| compound | space group | case | theory | remark | ΔE relative to the P21/m ordered structure (0% unlike pairs) [meV/atom] |
|---|---|---|---|---|---|
| CdHgCl2Br2 | P21/m | P21/m order with 67% unlike pairs | HSEsol | doubtful: it includes the strain energy of another functional's geometry | 0.450 |